* triclinic VNi₅ in P-1: MACE-MPA-0 (machine-learned potential) volume 11.2 Å³/atom
* Nb2Pd in Fmmm: r2SCAN+rVV10 volume 16.6 Å³/atom